Computed values

formula  space group  case  functional  density of states within about 0.4 eV of the Fermi energy [states/eV per atom]
hexagonal TaNb2N3  P-6m2  neutral Ta monovacancy, 24-atom simulation cell  PBE  0.277